DFT results

Tb8Fe5B12 (Immm, no. 71) by PBE => formation energy -0.17 eV atom⁻¹
PbSi7C4Ge4 (P3m1, no. 156) by LDA (remark: doubtful: it includes the strain energy of another functional's geometry) => formation energy 0.20 eV atom⁻¹
Li6CoSn2 (P-62m) by LDA (remark: doubtful: it includes the strain energy of another functional's geometry) => formation energy -0.06 eV atom⁻¹
Sr2GaNbN4 (P4mm, no. 99) by PBE (remark: doubtful: it includes the strain energy of another functional's geometry) => formation energy -0.75 eV atom⁻¹
LiAlPF (P63mc, no. 186) by PBEsol => formation energy -1.27 eV atom⁻¹
In4Sb3As (P-43m, no. 215) by MACE-MPA-0 (machine-learned potential) => formation energy -0.14 eV atom⁻¹
PbZnSSe (R3m, no. 160) by PBE (remark: doubtful: it includes the strain energy of another functional's geometry) => formation energy -0.44 eV atom⁻¹
NaLaSn2O6 (P4/mmm) by PBEsol => formation energy -2.19 eV atom⁻¹
Zr2Ti2Hf3Si5 (C2, no. 5) by SCAN (remark: doubtful: it includes the strain energy of another functional's geometry) => formation energy -0.40 eV atom⁻¹
HgPNI2 (Amm2, no. 38) by rev-vdW-DF2 => formation energy 0.03 eV atom⁻¹
Sr2RuNbO6 (P4/mmm, no. 123) by PBEsol => formation energy -2.52 eV atom⁻¹
LiLaAu4Ge4 (P4mm, no. 99) by PBEsol => formation energy -0.39 eV atom⁻¹
ZrWGe (Ima2, no. 46) by LDA => formation energy -0.25 eV atom⁻¹
monoclinic Nb6C5 by PBE => formation energy -0.66 eV atom⁻¹
Sn3SSe5 (P3m1, no. 156) by PBE (remark: doubtful: it includes the strain energy of another functional's geometry) => formation energy -0.34 eV atom⁻¹
Ca2TiNbO6 (P4/mmm, no. 123) by PBEsol (remark: doubtful: it includes the strain energy of another functional's geometry) => formation energy -3.11 eV atom⁻¹
Mg5S2SeTe2 (I-4m2, no. 119) by PBE => formation energy -1.13 eV atom⁻¹
HfTiTaNbN4 (P2/m, no. 10) by PBE (remark: doubtful: it includes the strain energy of another functional's geometry) => formation energy -1.30 eV atom⁻¹
L10 iron palladium (P4/mmm, no. 123), FM by PBEsol => formation energy -0.03 eV atom⁻¹
InPN2 (P3m1, no. 156) by PBEsol => formation energy 0.21 eV atom⁻¹
TiRu2IrO8 (Pmmm, no. 47) by PBE => formation energy -1.45 eV atom⁻¹
orthorhombic perovskite barium titanate by PBE => formation energy -3.11 eV atom⁻¹ [experimental value: BaTiO3 (P4mm): formation enthalpy -1659.8 kJ/mol (298 K)]
Sn4S6TeSe (Pm) by PET-MAD-S 1.6 (machine-learned potential) (remark: doubtful: it includes the strain energy of another functional's geometry) => formation energy -0.42 eV atom⁻¹
Al3NSb2 (Immm, no. 71) by rev-vdW-DF2 => formation energy -0.18 eV atom⁻¹